Q: What does PBEsol give for the (001) surface of NaCl-type ThSb (t_film = 12.6 Å)?
A: The work function φ is 3.61 eV.

Task: estimate the RPBE result for the (10-10) surface of Sn2CuPt in P-3m1 (t_film = 10.6 Å).
Answer: work function φ 4.15 eV

Q: What does vdW-DF-cx give for the (001) surface of SnAuNi2 in Cmcm (t_film = 6.4 Å)?
A: The work function φ is 4.60 eV.

Task: estimate the PBE result for the (100) surface of famatinite-type Cu3SbSe4 (t_film = 8.6 Å).
Answer: work function φ 4.98 eV